DFT results

ωB97X-D3(BJ) predicts that the bound product complex of Ni(acac)2 reacting with SiCl4 in the gas phase to Ni(acac)Cl and SiCl3OC(CH3)(CHC(CH3)(O)) (triplet; acac: acetylacetonate) has a Ni–O separation for the bond that undergoes scission in the reaction of 3.15 angstrom, a Mayer bond order for the nickel–oxygen bond that undergoes cleavage in the reaction of 0.00, a Si–Cl separation for the bond that undergoes scission in the reaction of 3.86 angstrom, a Mayer bond order for the silicon–chlorine bond that undergoes cleavage in the reaction of 0.03, a Ni-Cl internuclear distance for the bond formed in going from reactants to products of 2.20 angstrom and a Mayer bond order of the Ni–Cl bond formed in the reaction of 0.81.